Computed values

transition-state theory on ωB97M-V//r2SCAN+rVV10 predicts that tris(cyclopentadienyl)lanthanum adsorbed on a full inhibitor layer of (dimethylamino)trimethylsilane (bound by SiMe3(NMe2) + H* → SiC3H9* + C2H7N; 2.5 per nm²), less one molecule per cell, on amorphous HfO2 with 6.7 OH per nm² (1.19 nm² cell) (remark: not checked against measurements; one patch of a glass that a learned potential made; with estimated vibrations) has an activation energy of non-dissociative desorption at 250 °C (Arrhenius) of 1.45 eV, a log10 of the rate constant for non-dissociative desorption in s⁻¹ at 150 °C of 2.1, a log10 of the rate constant for non-dissociative desorption in s⁻¹ at 250 °C of 5.4 and a log10 of the rate constant for non-dissociative desorption in s⁻¹ at 350 °C of 7.7.